DFT results

monoclinic gallium oxide, H_i-V_O pair, charge +1, on the O site with 3 Ga at 1.84 to 1.94 Å, atom: O with 4 Ga at 1.92 to 2.08 Å, 2.5 Å from the defect by r2SCAN meta-GGA (remark: the H fills the vacancy) → Bader charge of O (ground state) -1.30 e, change in the Bader charge of O (from the perfect crystal) 0.01 e
dried amorphous SiO2, with strained, exposed Si and 1.4 free OH per nm², O atom (bonded to C, and to Si of the surface) of intact adsorbed butanal, coverage 0.69 per nm² by r²SCAN on r²SCAN+rVV10 geometries (remark: one small patch, and a learned potential made the glass; the surface is metastable, as it has a lower form; at best metastable, as a reacted form is lower; less sure, as electrons probably drifted into a level that the hole pulls down) → Bader charge of O (with the core hole, counting its charge) -0.75 e, adsorbate's gain of Bader electrons with the core hole (which overstates the charge transfer) 0.14
monoclinic zirconia, H_i-Al_Zr pair, charge 0, atom: O with 1 H at 0.97 Å, 1 Al at 2.13 Å and 2 Zr at 2.32 Å, 1.0 Å from the defect by r2SCAN meta-GGA → Bader charge of O (ground state) -1.39 e, change in the Bader charge of O (from the perfect crystal) -0.09 e
amorphous Al2O3 with 7.2 OH per nm², O atom (bonded to C, and to Al of the surface) of intact adsorbed CoCp(CO)2, coverage 0.90 per nm² by r²SCAN on r²SCAN+rVV10 geometries (remark: one small patch, and a learned potential made the glass; the surface is metastable, as it has a lower form) → Bader charge of O (ground state) -1.24 e, Bader charge of O (with the core hole, counting its charge) -0.75 e, adsorbate's gain of Bader electrons with the core hole (which overstates the charge transfer) 0.08